orthorhombic La$_3$CuGa$_{10}$ (space group Pmmm, orthorhombic)
functional: r²SCAN
ρλ along the worst axis: 63.6 ×10⁻¹⁶ Ω m²